Calculated properties

Task: estimate the DFT-r2SCAN result for the (100) surface plane of SrIrP (strontium iridium phosphide) (No. 198) (P-terminated, with Sr beneath).
Answer: γ$_{surf}$ 1.30 J m-2

Task: estimate the DFT-r2SCAN result for the (110) surface of SrIrSi2 (Cmcm) (ending in Sr over Si).
Answer: γ$_{surf}$ 1.04 J m-2

Q: What does DFT-r2SCAN give for the (001) surface plane of Hf$_2$Pd$_2$InSb (hafnium palladium indium antimonide) (No. 122) (terminated by half a layer of Pd, with Hf$_2$InSb beneath)?
A: The γ$_{surf}$ is 1.72 J m-2.

Task: estimate the DFT-r2SCAN result for the (001) surface plane of Ca$_3$Ti$_2$O$_7$ (calcium titanium oxide) (No. 139) (O-terminated, with Ca beneath).
Answer: γ$_{surf}$ 1.05 J m-2